DFT results

DFT (PBEsol) gives LiSc3O3N [Pm-3m] (wavelength: 633, thickness: 10) a redness a* of 40, a yellowness b* of 32, a chroma C* of 52, a share of sunlight that a flat surface absorbs of 50 %, a transmittance of daylight through a film 10 nm thick of 91 % and a width of the hyperbolic range of photon energy of 0.00 eV.
r2SCAN+rVV10 gives TcI3 [Pmmn] a formation energy of -0.2 eV per atom.